Computed values

211 MAX phase Hf2AlC | SevenNet-0 (machine-learned potential) | elastic stiffness c44 57.18 GPa | polycrystalline Poisson's ratio ν (Hill average) 0.317 | aggregate compressional wave velocity VP 4.667 km s⁻¹ | polycrystalline transverse sound velocity 2.416 km s⁻¹ | θD^el 314.0 K
tetragonal WCu4 (I4/mmm) | PET-MAD-S 1.6 (machine-learned potential) | elastic stiffness c44 115.2 GPa | polycrystalline Poisson's ratio ν (Hill average) 0.332 | aggregate compressional wave velocity VP 4.643 km s⁻¹ | polycrystalline transverse sound velocity 2.326 km s⁻¹ | θD^el 335.8 K
tetragonal YPt3Ge (P4mm) | PET-MAD-S 1.6 (machine-learned potential) | elastic stiffness c44 33.58 GPa | polycrystalline Poisson's ratio ν (Hill average) 0.332 | aggregate compressional wave velocity VP 3.696 km s⁻¹ | polycrystalline transverse sound velocity 1.852 km s⁻¹ | θD^el 233.1 K
rhombohedral Hg7S2Se2Te3 (R3m) | Stillinger-Weber (force field) | elastic stiffness c44 15.69 GPa | polycrystalline Poisson's ratio ν (Hill average) 0.351 | aggregate compressional wave velocity VP 2.963 km s⁻¹ | polycrystalline transverse sound velocity 1.420 km s⁻¹ | θD^el 154.0 K
tetragonal InGa6As7 (I-4m2) | PET-MAD-S 1.6 (machine-learned potential) | elastic stiffness c44 48.43 GPa | polycrystalline Poisson's ratio ν (Hill average) 0.244 | Vickers hardness (empirical model) 5.707 GPa | aggregate compressional wave velocity VP 4.583 km s⁻¹ | polycrystalline transverse sound velocity 2.666 km s⁻¹ | θD^el 307.0 K
Cd6S5Se (P31m) | Stillinger-Weber (force field) | elastic stiffness c44 37.09 GPa | polycrystalline Poisson's ratio ν (Hill average) 0.228 | aggregate compressional wave velocity VP 4.748 km s⁻¹ | polycrystalline transverse sound velocity 2.819 km s⁻¹ | θD^el 316.6 K
Ba3NF3 (Pm-3m) | PBEsol | elastic stiffness c44 20.99 GPa | polycrystalline Poisson's ratio ν (Hill average) 0.278 | aggregate compressional wave velocity VP 4.302 km s⁻¹ | polycrystalline transverse sound velocity 2.386 km s⁻¹ | θD^el 277.2 K
tetragonal YSbO4 (I4_1/amd) | MACE-MPA-0 (machine-learned potential) | elastic stiffness c44 45.65 GPa | polycrystalline Poisson's ratio ν (Hill average) 0.324 | aggregate compressional wave velocity VP 5.980 km s⁻¹ | polycrystalline transverse sound velocity 3.051 km s⁻¹ | θD^el 411.1 K
TaNbPd2 (P4mm) | PET-MAD-S 1.6 (machine-learned potential) | elastic stiffness c44 85.54 GPa | polycrystalline Poisson's ratio ν (Hill average) 0.382
trigonal HfZr4S3Se7 (P3m1) | PET-OMat-S+D3(BJ) (machine-learned potential) | elastic stiffness c44 16.61 GPa | polycrystalline Poisson's ratio ν (Hill average) 0.225
Mg4InSn (P4/mmm) | PET-MAD-S 1.6 (machine-learned potential) | elastic stiffness c44 33.52 GPa | polycrystalline Poisson's ratio ν (Hill average) 0.219 | aggregate compressional wave velocity VP 4.681 km s⁻¹ | polycrystalline transverse sound velocity 2.808 km s⁻¹ | θD^el 313.1 K
tetragonal HfZr4Zn (P4/mmm) | PET-MAD-S 1.6 (machine-learned potential) | elastic stiffness c44 59.74 GPa | polycrystalline Poisson's ratio ν (Hill average) 0.339 | aggregate compressional wave velocity VP 3.973 km s⁻¹ | polycrystalline transverse sound velocity 1.961 km s⁻¹ | θD^el 235.2 K
tetragonal AgCuHgSnSe4 (I-4) | PET-OMAD-S (machine-learned potential) | elastic stiffness c44 22.43 GPa | polycrystalline Poisson's ratio ν (Hill average) 0.374 | aggregate compressional wave velocity VP 3.392 km s⁻¹ | polycrystalline transverse sound velocity 1.520 km s⁻¹ | θD^el 173.2 K
RbHCl2 (I4/mcm) | PBEsol | elastic stiffness c44 6.20 GPa | highest Γ-point phonon frequency of the simulation cell 993.9 cm⁻¹ | polycrystalline Poisson's ratio ν (Hill average) 0.284 | aggregate compressional wave velocity VP 3.065 km s⁻¹ | polycrystalline transverse sound velocity 1.682 km s⁻¹ | θD^el 189.3 K
Ru3Al5 (P-6m2) | PET-OMat-S (machine-learned potential) | elastic stiffness c44 10.80 GPa | polycrystalline Poisson's ratio ν (Hill average) 0.390
MoPt2Ni (P4/mmm) | PBEsol (remark: doubtful: differences from other cells or methods may come from unequal k-meshes, smearings or other settings) | elastic stiffness c44 155.1 GPa
tetragonal YScGa2N4 (P4/mmm) | PET-OMat-S (machine-learned potential) | elastic stiffness c44 123.2 GPa | polycrystalline Poisson's ratio ν (Hill average) 0.212 | aggregate compressional wave velocity VP 7.517 km s⁻¹ | polycrystalline transverse sound velocity 4.546 km s⁻¹ | θD^el 655.9 K
cubic RuPtZnAl (F-43m) | PBEsol | elastic stiffness c44 121.6 GPa | Drude plasma energy ħω_p averaged over directions 5.937 eV | product of resistivity and electron mean free path, averaged over directions 11.16 10⁻¹⁶ Ω m² | polycrystalline Poisson's ratio ν (Hill average) 0.291 | aggregate compressional wave velocity VP 5.447 km s⁻¹ | polycrystalline transverse sound velocity 2.957 km s⁻¹
In3Al3Sb2As4 (P3m1) | PBEsol | elastic stiffness c44 25.17 GPa | polycrystalline Poisson's ratio ν (Hill average) 0.284 | Vickers hardness (empirical model) 4.240 GPa | aggregate compressional wave velocity VP 4.377 km s⁻¹ | polycrystalline transverse sound velocity 2.402 km s⁻¹ | θD^el 264.0 K
rhombohedral Zn5STe4 (R3m) | Stillinger-Weber (force field) | elastic stiffness c44 23.16 GPa | polycrystalline Poisson's ratio ν (Hill average) 0.329 | aggregate compressional wave velocity VP 4.394 km s⁻¹ | polycrystalline transverse sound velocity 2.218 km s⁻¹ | θD^el 248.2 K
tetragonal NaAgCdSnO4 (I-4) | PBEsol | elastic stiffness c44 8.99 GPa | polycrystalline Poisson's ratio ν (Hill average) 0.434
hexagonal SrPdCd4 (P-6m2) | PET-OMat-S (machine-learned potential) | elastic stiffness c44 22.15 GPa | polycrystalline Poisson's ratio ν (Hill average) 0.322 | aggregate compressional wave velocity VP 3.277 km s⁻¹ | polycrystalline transverse sound velocity 1.679 km s⁻¹ | θD^el 193.1 K
Mg3Sc4Ti (P4/mmm) | PET-OMat-S (machine-learned potential) | elastic stiffness c44 45.63 GPa | polycrystalline Poisson's ratio ν (Hill average) 0.273 | aggregate compressional wave velocity VP 5.587 km s⁻¹ | polycrystalline transverse sound velocity 3.124 km s⁻¹ | θD^el 365.0 K
Ag2PbSnCl6 (R3) | PET-MAD-S 1.6 (machine-learned potential) | elastic stiffness c44 3.97 GPa | polycrystalline Poisson's ratio ν (Hill average) 0.437 | aggregate compressional wave velocity VP 2.341 km s⁻¹ | polycrystalline transverse sound velocity 0.784 km s⁻¹ | θD^el 87.35 K
rhombohedral Cs2RbNi3H9 (R-3m) | MACE-MPA-0 (machine-learned potential) | elastic stiffness c44 17.05 GPa | polycrystalline Poisson's ratio ν (Hill average) 0.259 | aggregate compressional wave velocity VP 3.573 km s⁻¹ | polycrystalline transverse sound velocity 2.039 km s⁻¹ | θD^el 282.7 K
BaRhIrSn2 (I-4m2) | PET-OMat-S (machine-learned potential) | elastic stiffness c44 33.83 GPa | polycrystalline Poisson's ratio ν (Hill average) 0.290 | aggregate compressional wave velocity VP 3.260 km s⁻¹ | polycrystalline transverse sound velocity 1.773 km s⁻¹ | θD^el 202.1 K
tetragonal Al5P2As2Sb (I-4m2) | PET-OMAD-S (machine-learned potential) | elastic stiffness c44 46.90 GPa | polycrystalline Poisson's ratio ν (Hill average) 0.281 | Vickers hardness (empirical model) 5.349 GPa | aggregate compressional wave velocity VP 5.862 km s⁻¹ | polycrystalline transverse sound velocity 3.234 km s⁻¹ | θD^el 377.5 K
hexagonal Ti4GePN2 (P-6m2) | PET-OMat-S (machine-learned potential) | elastic stiffness c44 133.1 GPa | polycrystalline Poisson's ratio ν (Hill average) 0.268 | aggregate compressional wave velocity VP 7.514 km s⁻¹ | polycrystalline transverse sound velocity 4.232 km s⁻¹ | θD^el 602.2 K
CdHg4S5 (I-4) | PET-OMAD-S (machine-learned potential) | elastic stiffness c44 23.20 GPa | polycrystalline Poisson's ratio ν (Hill average) 0.385 | aggregate compressional wave velocity VP 3.330 km s⁻¹ | polycrystalline transverse sound velocity 1.440 km s⁻¹ | θD^el 165.2 K
tetragonal BaPtPb3 (I4mm) | MACE-MPA-0 (machine-learned potential) | elastic stiffness c44 9.54 GPa | polycrystalline Poisson's ratio ν (Hill average) 0.364 | aggregate compressional wave velocity VP 2.328 km s⁻¹ | polycrystalline transverse sound velocity 1.076 km s⁻¹ | θD^el 114.8 K
Cd4Zn3S7 (R3m) | PET-OMat-S (machine-learned potential) | elastic stiffness c44 19.38 GPa | polycrystalline Poisson's ratio ν (Hill average) 0.329 | aggregate compressional wave velocity VP 4.470 km s⁻¹ | polycrystalline transverse sound velocity 2.258 km s⁻¹ | θD^el 263.0 K
rhombohedral Ca2Pd3Ga (R-3m) | MACE-MPA-0 (machine-learned potential) | elastic stiffness c44 24.03 GPa | polycrystalline Poisson's ratio ν (Hill average) 0.308 | aggregate compressional wave velocity VP 4.325 km s⁻¹ | polycrystalline transverse sound velocity 2.277 km s⁻¹ | θD^el 282.5 K